compound	space group	functional	minimum plasma frequency over all directions [eV]	maximum directional plasma frequency ω_p,max [eV]	rms electron velocity at the Fermi level [10⁵ m/s]	resistivity–MFP product [10⁻¹⁶ Ω m²]	minimum ρλ over the transport axes [10⁻¹⁶ Ω m²]	resistivity–mean free path product along the least favorable axis [10⁻¹⁶ Ω m²]
CaIn2 intermetallic	P6_3/mmc	r2SCAN	1.52	2.26	6.02	75.4	61.8	134.7